Task: estimate the DFT-r2SCAN result for the boron–silicon complex (B_Al–Si_Al) in wurtzite aluminum nitride (space group P6_3mc, No. 186) (charge +1, C1 symmetry, atom: the defect's Si, with 4 N as neighbours).
Answer: on-site IFC along the stiffest principal axis (rest of the lattice fixed) 36.8 eV/Å², self-force constant along the middle principal axis with the rest of the lattice frozen 29.9 eV/Å² and on-site force constant along the softest direction (all other atoms fixed) 28.9 eV/Å²

Task: estimate the DFT-r2SCAN result for Be on In's site next to O on P's site in zinc-blende InP (space group F-43m) (charge +2, Cs symmetry, atom: the defect's O, with 1 Be and 1 P as neighbours).
Answer: on-site IFC along the stiffest principal axis (rest of the lattice fixed) 42.0 eV/Å², self-force constant along the middle principal axis with the rest of the lattice frozen 7.80 eV/Å² and on-site force constant along the softest direction (all other atoms fixed) 2.13 eV/Å²

Task: estimate the DFT-r2SCAN result for the chlorine–vacancy complex (Cl_C–V_C) in 4H-silicon carbide (4H polytype, charge +2, C1 symmetry, atom: the defect's Cl, with 4 Si as neighbours).
Answer: on-site IFC along the stiffest principal axis (rest of the lattice fixed) 12.0 eV/Å², self-force constant along the middle principal axis with the rest of the lattice frozen 11.8 eV/Å² and on-site force constant along the softest direction (all other atoms fixed) 9.15 eV/Å²

Q: What does DFT-r2SCAN give for the tungsten–hydrogen complex (W_Hf–H_i) in HZO (HfZrO4) (space group Pc, No. 7) (polar orthorhombic phase, Hf and Zr in alternate (001) planes, charge +1, C1 symmetry, atom: the defect's H, with 1 O, 1 W and 1 Zr as neighbours)?
A: The on-site IFC along the stiffest principal axis (rest of the lattice fixed) is 44.4 eV/Å², the self-force constant along the middle principal axis with the rest of the lattice frozen is 3.60 eV/Å², the on-site force constant along the softest direction (all other atoms fixed) is 2.24 eV/Å² and the harmonic zero-point energy difference (H minus D) is 92 meV.

Task: estimate the DFT-r2SCAN result for Be on Ga's site next to F on O's site in beta-Ga2O3 (space group C2/m) (charge 0, at a 4-fold site of Ga and a 3-fold site of O, Cs symmetry, atom: the defect's F, with 2 Ga and 1 Be as neighbours).
Answer: on-site IFC along the stiffest principal axis (rest of the lattice fixed) 7.90 eV/Å², self-force constant along the middle principal axis with the rest of the lattice frozen 7.20 eV/Å² and on-site force constant along the softest direction (all other atoms fixed) 3.80 eV/Å²

Task: estimate the DFT-r2SCAN result for interstitial H next to interstitial H in cubic Y2O3 (space group Ia-3) (charge 0, C1 symmetry, atom: the defect's H nearest to Y, with 4 Y and 6 O as neighbours) (remark: the structure may be metastable in r2SCAN).
Answer: on-site IFC along the stiffest principal axis (rest of the lattice fixed) 5.55 eV/Å², self-force constant along the middle principal axis with the rest of the lattice frozen 4.72 eV/Å², on-site force constant along the softest direction (all other atoms fixed) 3.26 eV/Å² and harmonic zero-point energy difference (H minus D) 59 meV

Q: What does DFT-r2SCAN give for the aluminum–hydrogen complex (Al_Ge–H_i) in quartz-type germanium dioxide (charge 0, C1 symmetry, atom: the defect's H, with 1 O as neighbours)?
A: The on-site IFC along the stiffest principal axis (rest of the lattice fixed) is 41.3 eV/Å², the self-force constant along the middle principal axis with the rest of the lattice frozen is 4.87 eV/Å², the on-site force constant along the softest direction (all other atoms fixed) is 1.27 eV/Å² and the harmonic zero-point energy difference (H minus D) is 89 meV.

Q: What does DFT-r2SCAN give for the oxygen–oxygen complex (O_i–O_i) in monoclinic zirconia (charge -2, C1 symmetry, atom: the other of the defect's two O, with 1 O and 3 Zr as neighbours)?
A: The on-site IFC along the stiffest principal axis (rest of the lattice fixed) is 31.2 eV/Å², the self-force constant along the middle principal axis with the rest of the lattice frozen is 18.3 eV/Å² and the on-site force constant along the softest direction (all other atoms fixed) is 12.4 eV/Å².

Task: estimate the DFT-r2SCAN result for the carbon–zirconium complex (C_O–Zr_Hf) in ferroelectric orthorhombic hafnium oxide (charge +1, at a 4-fold site of O, C1 symmetry, atom: the defect's C, with 1 O, 3 Hf and 1 Zr as neighbours).
Answer: on-site IFC along the stiffest principal axis (rest of the lattice fixed) 26.0 eV/Å², self-force constant along the middle principal axis with the rest of the lattice frozen 17.2 eV/Å² and on-site force constant along the softest direction (all other atoms fixed) 10.3 eV/Å²

Task: estimate the DFT-r2SCAN result for the boron–nitrogen complex (B_Mg–N_O) in rock-salt magnesium oxide (charge -2, C4v symmetry, atom: the defect's N, with 1 B and 5 Mg as neighbours).
Answer: on-site IFC along the stiffest principal axis (rest of the lattice fixed) 57.3 eV/Å², self-force constant along the middle principal axis with the rest of the lattice frozen 9.97 eV/Å² and on-site force constant along the softest direction (all other atoms fixed) 9.95 eV/Å²

Q: What does DFT-r2SCAN give for P on N's site next to a vacancy of N in wurtzite GaN (space group P63mc) (charge +3, Cs symmetry, atom: the defect's P, with 4 Ga as neighbours)?
A: The on-site IFC along the stiffest principal axis (rest of the lattice fixed) is 25.8 eV/Å², the self-force constant along the middle principal axis with the rest of the lattice frozen is 17.5 eV/Å² and the on-site force constant along the softest direction (all other atoms fixed) is 16.1 eV/Å².